Computed values

LaRh6In5 [No. 65]
functional: MACE-MPA-0 (machine-learned potential)
volume: 18 A^3/atom